Computed values

Task: estimate the sX-LDA result for the S₂Sn (110) surface in I4̄2d (6.1 Å thin film).
Answer: electron affinity 5.39 eV
Experimentally, S2Sn (P-3m1) has an electron affinity of 4.2 eV.